- AlGeP in P3m1, #156, (11-20) slab, d_slab = 7.8 Å: HSE06 calculated band-gap energy 1.07 eV
- TiMo in Pmmn, #59, (010) slab, d_slab = 4.7 Å: WC calculated band-gap energy 0.00 eV
- LuClBr2 in C2/m, #12: optB88-vdW calculated band-gap energy 3.46 eV
- HfZrAs2S2 in Imm2, #44, (100) slab, d_slab = 3.6 Å: HSE06 (remark: doubtful: the gap is so narrow that the bands may be crossed or inverted) calculated band-gap energy 0.06 eV
- TiVC in I-42d, #122, (110) slab, d_slab = 9.7 Å: r2SCAN calculated band-gap energy 0.00 eV
- YZrZn2 in Fm-3m, (110) surface, 9.6 Å film: HSE06 calculated band-gap energy 0.00 eV
- Sc2Ni3Si in P63/mmc, (10-10) surface, 12.8 Å film: SOGGA calculated band-gap energy 0.00 eV
- MgTaGe in P4/nmm, #129, (001) slab, d_slab = 14.0 Å: HSE06 calculated band-gap energy 0.00 eV